Calculated properties

Compound  Space group  System  Method  Remark  Directional harmonic mean hole mass ⟨1/mh*⟩⁻¹ [m0]
KLiNb2O6  R3m  +1.6% biaxial strain in the (0001) plane, other dimensions held  r2SCAN  doubtful  2.199